DFT results

Within r2SCAN meta-GGA, Ag_i in FeSi-type RuSi (P213, No. 198) is found to have a distance from the Ag atom to its nearest neighbour, Si (charge -1) of 2.19 Å.